Calculated properties

| Crystal | System | Method | Remark | Activation energy with respect to the adsorbed reactant [eV] | Transition-state energy relative to the separated reactants [eV] | Activation energy of the reverse reaction starting from the adsorbed products [eV] | ΔE‡_overall, largest rise from any state to a subsequent one, desorption step included [eV] |
|---|---|---|---|---|---|---|---|
| hydroxylated (101) surface of α-cristobalite SiO₂, 4.9 OH nm⁻², all single silanols | reaction O-SiMe3* + ZnEt2 → O-ZnEt* + SiMe3Et (inhibitor's displacement; following O-H* + SiMe3(NMe2) → O-SiMe3* + HNMe2; the grafted Si is bonded to one O of the surface), A = 1.63 nm² per surface cell | r2SCAN+rVV10 | not checked against measurements | 1.90 | 1.15 | 1.67 | 1.90 |